Calculated properties

We ran DFT-r2SCAN on MgP₂Pt₂Y (P6₃/mmc) and found that its Y-4d N(EF) per eV per Y atom is 0.28, its Pt-5d N(EF) per eV per Pt atom is 0.28 and its P-3p N(EF) per eV per P atom is 0.36.
When O₈Ru₃Ti (Immm) is calculated with DFT-r2SCAN, the Ti-3d N(EF) per eV per Ti atom is 0.060, the Ru-4d N(EF) per eV per Ru atom is 0.58 and the O-2p N(EF) per eV per O atom is 0.084.
We ran DFT-r2SCAN on LaSn₆Sr (R3̄m) and found that its Sr-4d N(EF) per eV per Sr atom is 0.29, its La-5d N(EF) per eV per La atom is 0.53, its La-4f N(EF) per eV per La atom is 0.20, its Sn-5s N(EF) per eV per Sn atom is 0.079 and its Sn-5p N(EF) per eV per Sn atom is 0.42.
We ran DFT-r2SCAN on Al₃Ga₂Mg (C2/m) and found that its Ga-4s N(EF) per eV per Ga atom is 0.10, its Ga-4p N(EF) per eV per Ga atom is 0.32 and its Al-3p N(EF) per eV per Al atom is 0.25.
When La₂Mg₃Sn₄ (Cmce) is calculated with DFT-r2SCAN, the La-5d N(EF) per eV per La atom is 0.44, the La-4f N(EF) per eV per La atom is 0.12, the Sn-5s N(EF) per eV per Sn atom is 0.040 and the Sn-5p N(EF) per eV per Sn atom is 0.54.
When CuMn₂PdSb₂ (R3m) is calculated with DFT-r2SCAN, the Mn-3d N(EF) per eV per Mn atom is 0.094, the Pd-4d N(EF) per eV per Pd atom is 0.097, the Cu-3d N(EF) per eV per Cu atom is 0.042, the Sb-5s N(EF) per eV per Sb atom is 0.018 and the Sb-5p N(EF) per eV per Sb atom is 0.30.
We ran r²SCAN+rVV10 on Ba6PSe4 (Cmcm) and found that its Ba-5d N(EF) per eV per Ba atom is 0.29, its P-3p N(EF) per eV per P atom is 0.072 and its Se-4p N(EF) per eV per Se atom is 0.023.
When CuIn₆Sr (P4/mmm) is calculated with DFT-r2SCAN, the Sr-4d N(EF) per eV per Sr atom is 0.23, the Cu-3d N(EF) per eV per Cu atom is 0.045, the In-5s N(EF) per eV per In atom is 0.057 and the In-5p N(EF) per eV per In atom is 0.20.
When Al₄Br₄La₅ (I4/mcm) is calculated with r²SCAN+rVV10, the La-5d N(EF) per eV per La atom is 0.90, the La-4f N(EF) per eV per La atom is 0.097, the Al-3p N(EF) per eV per Al atom is 0.18 and the Br-4p N(EF) per eV per Br atom is 0.039.
When Al₆AuCuLa₂ (P4mm) is calculated with DFT-r2SCAN, the La-5d N(EF) per eV per La atom is 0.43, the La-4f N(EF) per eV per La atom is 0.054, the Cu-3d N(EF) per eV per Cu atom is 0.053, the Au-5d N(EF) per eV per Au atom is 0.051 and the Al-3p N(EF) per eV per Al atom is 0.18.
When GeSn₂Y (P4/mmm) is calculated with DFT-r2SCAN, the Y-4d N(EF) per eV per Y atom is 0.45, the Sn-5s N(EF) per eV per Sn atom is 0.096, the Sn-5p N(EF) per eV per Sn atom is 0.34, the Ge-4s N(EF) per eV per Ge atom is 0.071 and the Ge-4p N(EF) per eV per Ge atom is 0.47.
We ran DFT-r2SCAN on Cu₃La₂Sn (Fmmm) and found that its La-5d N(EF) per eV per La atom is 1.10, its La-4f N(EF) per eV per La atom is 0.095, its Cu-3d N(EF) per eV per Cu atom is 0.11, its Sn-5s N(EF) per eV per Sn atom is 0.023 and its Sn-5p N(EF) per eV per Sn atom is 0.55.
We ran DFT-r2SCAN on Ga₅La₂Ru₃ (Ibam) and found that its La-5d N(EF) per eV per La atom is 0.54, its La-4f N(EF) per eV per La atom is 0.068, its Ru-4d N(EF) per eV per Ru atom is 0.79, its Ga-4s N(EF) per eV per Ga atom is 0.036 and its Ga-4p N(EF) per eV per Ga atom is 0.33.
When Fe₂SnTa (Fm3̄m) is calculated with DFT-r2SCAN, the Fe-3d N(EF) per eV per Fe atom is 0.43, the Ta-5d N(EF) per eV per Ta atom is 0.17, the Sn-5s N(EF) per eV per Sn atom is 0.008 and the Sn-5p N(EF) per eV per Sn atom is 0.10.
We ran DFT-r2SCAN on NiSc₅Zn₄ (P4/mmm) and found that its Sc-3d N(EF) per eV per Sc atom is 0.99, its Ni-3d N(EF) per eV per Ni atom is 0.42 and its Zn-3d N(EF) per eV per Zn atom is 0.019.
We ran DFT-r2SCAN on RhSi₂Ti₂ (P4/mbm) and found that its Ti-3d N(EF) per eV per Ti atom is 0.90, its Rh-4d N(EF) per eV per Rh atom is 0.43 and its Si-3p N(EF) per eV per Si atom is 0.081.
We ran DFT-r2SCAN on CeCm₄N₅ (R3̄m) and found that its Ce-5d N(EF) per eV per Ce atom is 0.17, its Ce-4f N(EF) per eV per Ce atom is 1.17, its N_6d(EF) of curium in states/(eV·Cm atom) is 0.10, its N_5f(EF) of curium in states/(eV·Cm atom) is 0.025 and its N-2p N(EF) per eV per N atom is 0.031.
When Pt₆RhSn (P4/mmm) is calculated with DFT-r2SCAN, the Rh-4d N(EF) per eV per Rh atom is 1.56, the Pt-5d N(EF) per eV per Pt atom is 0.93, the Sn-5s N(EF) per eV per Sn atom is 0.068 and the Sn-5p N(EF) per eV per Sn atom is 0.13.
When CuGa₃Ta₂ (P6₃/mmc) is calculated with DFT-r2SCAN, the Ta-5d N(EF) per eV per Ta atom is 0.36, the Cu-3d N(EF) per eV per Cu atom is 0.055, the Ga-4s N(EF) per eV per Ga atom is 0.004 and the Ga-4p N(EF) per eV per Ga atom is 0.057.
When NP₃Sc₈Se₄ (R3̄m) is calculated with DFT-r2SCAN, the Sc-3d N(EF) per eV per Sc atom is 0.67, the P-3p N(EF) per eV per P atom is 0.059, the N-2p N(EF) per eV per N atom is 0.044 and the Se-4p N(EF) per eV per Se atom is 0.073.
We ran DFT-r2SCAN on Al₅Cu₅Sc₂ (Pmmm) and found that its Sc-3d N(EF) per eV per Sc atom is 0.72, its Cu-3d N(EF) per eV per Cu atom is 0.077 and its Al-3p N(EF) per eV per Al atom is 0.26.
When Bi₂In₈Ir (P1̄) is calculated with DFT-r2SCAN, the Ir-5d N(EF) per eV per Ir atom is 0.39, the In-5s N(EF) per eV per In atom is 0.087, the In-5p N(EF) per eV per In atom is 0.24, the Bi-6s N(EF) per eV per Bi atom is 0.047 and the Bi-6p N(EF) per eV per Bi atom is 0.39.
When Ag₂Br₈TcTl (P1̄) is calculated with r²SCAN+rVV10, the Tl-6s N(EF) per eV per Tl atom is 0.36, the Tl-6p N(EF) per eV per Tl atom is 0.003, the Ag-4d N(EF) per eV per Ag atom is 0.028, the Tc-4d N(EF) per eV per Tc atom is 0.076 and the Br-4p N(EF) per eV per Br atom is 0.089.
We ran DFT-r2SCAN on Au₂Ca₂Sc (P4/mbm) and found that its Ca-3d N(EF) per eV per Ca atom is 0.39, its Sc-3d N(EF) per eV per Sc atom is 1.41 and its Au-5d N(EF) per eV per Au atom is 0.051.
We ran DFT-r2SCAN on GaPdRuZn (Pmmm) and found that its Ru-4d N(EF) per eV per Ru atom is 0.90, its Pd-4d N(EF) per eV per Pd atom is 0.13, its Zn-3d N(EF) per eV per Zn atom is 0.025, its Ga-4s N(EF) per eV per Ga atom is 0.015 and its Ga-4p N(EF) per eV per Ga atom is 0.13.
We ran DFT-r2SCAN on C₄Hf₂NbSc (P2/m) and found that its Sc-3d N(EF) per eV per Sc atom is 0.071, its Hf-5d N(EF) per eV per Hf atom is 0.078, its Nb-4d N(EF) per eV per Nb atom is 0.13 and its C-2p N(EF) per eV per C atom is 0.17.
When MoNbTa (Fmm2) is calculated with DFT-r2SCAN, the Ta-5d N(EF) per eV per Ta atom is 0.83, the Nb-4d N(EF) per eV per Nb atom is 0.79 and the Mo-4d N(EF) per eV per Mo atom is 0.53.
When Ca₃NiZn₂ (Pnma) is calculated with DFT-r2SCAN, the Ca-3d N(EF) per eV per Ca atom is 0.55, the Ni-3d N(EF) per eV per Ni atom is 0.47 and the Zn-3d N(EF) per eV per Zn atom is 0.007.
We ran DFT-r2SCAN on Ga₂Li₃ (R3̄m) and found that its Ga-4s N(EF) per eV per Ga atom is 0.031 and its Ga-4p N(EF) per eV per Ga atom is 0.35.
When BiPdSe₃Y (Cmcm) is calculated with r²SCAN+rVV10, the Y-4d N(EF) per eV per Y atom is 0.007, the Bi-6s N(EF) per eV per Bi atom is 0.002, the Bi-6p N(EF) per eV per Bi atom is 0.037, the Pd-4d N(EF) per eV per Pd atom is 0.049 and the Se-4p N(EF) per eV per Se atom is 0.047.
When Ni₂ScZr₂ (C2/m) is calculated with DFT-r2SCAN, the Sc-3d N(EF) per eV per Sc atom is 0.64, the Zr-4d N(EF) per eV per Zr atom is 0.81 and the Ni-3d N(EF) per eV per Ni atom is 0.25.
We ran DFT-r2SCAN on Mn₃RuTi₂ (P6₃/mmc) and found that its Ti-3d N(EF) per eV per Ti atom is 0.67, its Mn-3d N(EF) per eV per Mn atom is 0.36 and its Ru-4d N(EF) per eV per Ru atom is 0.32.